First-principles data

| crystal | space group | system | functional | remark | result |
|---|---|---|---|---|---|
| Ag6VCl8 | No. 225 | - | r2SCAN+rVV10 | the magnetic order is undecided | largest atom-resolved magnetic moment 2.49 μ_B; saturation magnetisation μ_0M_s 0.00 T; min(E_non-FM) − EFM 0.0 meV per magnetic atom |
| Ni2Zn3 | No. 139 | - | DFT-r2SCAN | - | modulus of rigidity (G) 56 GPa; Young's modulus 148 GPa |
| BaBi2O6 | No. 162 | - | DFT-r2SCAN | - | magnetization M 0.00 μB per atom |
| (011)-oriented Ti3AlN surface | No. 63 | - | DFT-r2SCAN | - | work function φ 3.84 eV |
| ordered Hg0.8Cd0.2Te | No. 46 | - | r2SCAN+rVV10 | - | V/N 39.2 A^3/atom |
| CsAlTaSi2N5 | No. 143 | - | r2SCAN+rVV10 | - | mass per unit volume 4.24 g cm⁻³; energy above the lowest-energy combination of other phases 68 meV/atom; crystal binding energy relative to isolated atoms 5.89 eV atom⁻¹; total DOS at the Fermi energy 0.22 per eV per atom |
| Y4AgGe2Si3 | No. 166 | neutral missing yttrium atom, Y-rich conditions | DFT-r2SCAN | - | ΔEf 3.68 eV |
| Li7Pt2Ag9Sn6 | No. 25 | - | RPBE | - | DFT-RPBE adsorption energy E_ads of H -0.24 eV; DFT-RPBE adsorption energy E_ads of S -1.32 eV; RPBE adsorption energy difference E_ads(H) − E_ads(S) 1.08 eV |
| VMoC | No. 156 | - | DFT-r2SCAN | - | modulus of rigidity (G) 153 GPa; Young's modulus 383 GPa |
| Fe2Al3 | No. 12 | - | DFT-r2SCAN | - | formation energy -0.19 eV atom⁻¹ |
| OsIr2 | No. 71 | - | DFT-r2SCAN | - | magnetization M 0.00 μB per atom |
| MnAlN2 | No. 122 | neutral missing aluminum atom, Al-rich conditions | DFT-r2SCAN | - | ΔEf 5.78 eV |